{"formula": "Sr-doped Ga19In17N36 layer with a thickness of 4 nm", "xc": "drift-diffusion with HSE06 capture coefficients and radiative matrix elements, and fixed Auger coefficients", "internal QE at a drive current density of 1000 A/cm² [%]": 25.9}